{"compound": "AgBaLaSi₃", "space_group": "Fmmm, #69", "method": "r²SCAN", "5p orbital population per Ba atom (occupied states)": 6.0, "barium 5p band centre (filled states only, Fermi level at zero) [eV]": -13.65, "5d orbital population per La atom (occupied states)": 2.2, "lanthanum 5d band centre (filled states only, Fermi level at zero) [eV]": -2.27, "4f orbital population per La atom (occupied states)": 0.1, "lanthanum 4f band centre (filled states only, Fermi level at zero) [eV]": -1.89}
{"compound": "As₂Ba₂EuO₈", "space_group": "R3̄m, #166", "method": "r²SCAN", "4s orbital population per As atom (occupied states)": 0.5, "occupied As 4s band center relative to the valence band maximum [eV]": -11.93, "4p orbital population per As atom (occupied states)": 1.2, "occupied As 4p band center relative to the valence band maximum [eV]": -8.56, "2p orbital population per O atom (occupied states)": 4.9, "occupied O 2p band center relative to the valence band maximum [eV]": -6.26}
{"compound": "BaPdBi2", "space_group": "Cmcm", "method": "r²SCAN+rVV10", "6p orbital population per Bi atom (occupied states)": 3.7, "bismuth 6p band centre (filled states only, Fermi level at zero) [eV]": -2.72}
{"compound": "Nb₂SiZr", "space_group": "Cmcm, #63", "method": "r²SCAN", "4d orbital population per Zr atom (occupied states)": 3.0, "zirconium 4d band centre (filled states only, Fermi level at zero) [eV]": -1.47, "4d orbital population per Nb atom (occupied states)": 4.3, "niobium 4d band centre (filled states only, Fermi level at zero) [eV]": -1.71, "3p orbital population per Si atom (occupied states)": 2.9, "silicon 3p band centre (filled states only, Fermi level at zero) [eV]": -2.97}
{"compound": "Er3Ru2Ge3", "space_group": "Cmcm", "method": "r²SCAN", "4p orbital population per Ge atom (occupied states)": 2.9, "germanium 4p band centre (filled states only, Fermi level at zero) [eV]": -3.03}
{"compound": "La₆NSi₂", "space_group": "P2₁/c, #14", "method": "r²SCAN", "2p orbital population per N atom (occupied states)": 3.9, "nitrogen 2p band centre (filled states only, Fermi level at zero) [eV]": -3.24}
{"compound": "Ba₃BiIn", "space_group": "C2/m, #12", "method": "r²SCAN+rVV10", "5p orbital population per Ba atom (occupied states)": 6.0, "barium 5p band centre (filled states only, Fermi level at zero) [eV]": -14.26, "5s orbital population per In atom (occupied states)": 1.5, "indium 5s band centre (filled states only, Fermi level at zero) [eV]": -4.82, "5p orbital population per In atom (occupied states)": 3.1, "indium 5p band centre (filled states only, Fermi level at zero) [eV]": -0.81}
{"compound": "BaCa2SnI8", "space_group": "P2/m", "method": "r²SCAN+rVV10", "5p orbital population per Ba atom (occupied states)": 6.0, "occupied Ba 5p band center relative to the valence band maximum [eV]": -12.66, "5s orbital population per Sn atom (occupied states)": 2.0, "occupied Sn 5s band center relative to the valence band maximum [eV]": -5.26, "5p orbital population per Sn atom (occupied states)": 1.6, "5p orbital population per I atom (occupied states)": 5.6}
{"compound": "C₁₆H₁₂BrMnN₂O₃S", "space_group": "P1̄, #2", "method": "r²SCAN+rVV10", "2p orbital population per C atom (occupied states)": 2.6, "occupied C 2p band center relative to the valence band maximum [eV]": -5.51, "2p orbital population per O atom (occupied states)": 4.4, "occupied O 2p band center relative to the valence band maximum [eV]": -6.52, "3p orbital population per S atom (occupied states)": 3.9, "occupied S 3p band center relative to the valence band maximum [eV]": -2.94}
{"compound": "ordered PdIn₀.₅Ga₂.₅", "space_group": "Immm, #71", "method": "r²SCAN", "4d orbital population per Pd atom (occupied states)": 9.2, "palladium 4d band centre (filled states only, Fermi level at zero) [eV]": -3.99, "5s orbital population per In atom (occupied states)": 1.2, "indium 5s band centre (filled states only, Fermi level at zero) [eV]": -5.02, "5p orbital population per In atom (occupied states)": 1.6, "indium 5p band centre (filled states only, Fermi level at zero) [eV]": -3.43}
{"compound": "Ge₂La₂Te", "space_group": "R3̄m, #166", "method": "r²SCAN+rVV10", "5d orbital population per La atom (occupied states)": 2.1, "4f orbital population per La atom (occupied states)": 0.2, "lanthanum 4f band centre (filled states only, Fermi level at zero) [eV]": -1.93, "4s orbital population per Ge atom (occupied states)": 1.3, "germanium 4s band centre (filled states only, Fermi level at zero) [eV]": -8.68, "4p orbital population per Ge atom (occupied states)": 2.7}
{"compound": "Ga₂NiZr₆", "space_group": "P6̄2m, #189", "method": "r²SCAN", "4p orbital population per Ga atom (occupied states)": 2.4, "gallium 4p band centre (filled states only, Fermi level at zero) [eV]": -2.00}
{"compound": "BiF₆KMg", "space_group": "P3̄1c, #163", "method": "r²SCAN", "2p orbital population per F atom (occupied states)": 5.7, "occupied F 2p band center relative to the valence band maximum [eV]": -2.50}
{"compound": "ordered Zr₀.₅Ti₀.₅Sb", "space_group": "P2₁, #4", "method": "r²SCAN", "4d orbital population per Zr atom (occupied states)": 3.3, "zirconium 4d band centre (filled states only, Fermi level at zero) [eV]": -2.18, "3d orbital population per Ti atom (occupied states)": 3.0, "titanium 3d band centre (filled states only, Fermi level at zero) [eV]": -1.48, "5s orbital population per Sb atom (occupied states)": 1.6, "antimony 5s band centre (filled states only, Fermi level at zero) [eV]": -9.87}
{"compound": "NiBi3Te", "space_group": "P21/m", "method": "r²SCAN+rVV10", "3d orbital population per Ni atom (occupied states)": 8.9, "nickel 3d band centre (filled states only, Fermi level at zero) [eV]": -2.09, "6s orbital population per Bi atom (occupied states)": 1.9, "bismuth 6s band centre (filled states only, Fermi level at zero) [eV]": -11.01, "6p orbital population per Bi atom (occupied states)": 3.0, "bismuth 6p band centre (filled states only, Fermi level at zero) [eV]": -3.27}
{"compound": "NiNpOsU", "space_group": "F4̄3m, #216", "method": "r²SCAN", "6d orbital population per U atom (occupied states)": 3.1, "uranium 6d band centre (filled states only, Fermi level at zero) [eV]": -2.83, "5f orbital population per U atom (occupied states)": 3.0, "uranium 5f band centre (filled states only, Fermi level at zero) [eV]": -1.33, "6d orbital population per Np atom (occupied states)": 2.8, "neptunium 6d band centre (filled states only, Fermi level at zero) [eV]": -2.92}